| formula | system | method | remark | result |
|---|---|---|---|---|
| S-treated OSi2≡Si dangling bond near the interface of the HfO2/SiO2 bilayer on Si(001) | 0.6 Å into the Si from interface 1, the upper (001) face of Si against SiO2 | HISS | one site in one model; the site was built around H, so may be tight; a lower structure may be missing; the passivant also bonds to other atoms; a nearby site is lower; a lower state of another sort isn't counted; not checked against measurements | E_bind of S (isolated-atom reference, positive = stable against loss of the atom), same charge +1 with and without the atom 2.64 eV |
| As dangling bond (backed by one Al, one Ga and one In) with added S near the interface of Al2O3 on As-terminated In0.5Ga0.5As(001) | 0.8 Å into the In0.5Ga0.5As from interface 2, the lower As-terminated (001) face of In0.5Ga0.5As against Al2O3 | DFT-r2SCAN | one site in one model; the site was built around H, so may be tight; a lower structure may be missing; the passivant also bonds to other atoms; a nearby site is lower; a lower state of another sort isn't counted; not checked against measurements | E_bind of S (isolated-atom reference, positive = stable against loss of the atom), same charge -1 with and without the atom 3.73 eV; binding energy relative to an isolated S atom with the Fermi level at the conduction band minimum of In0.5Ga0.5As (positive = bound) 3.73 eV |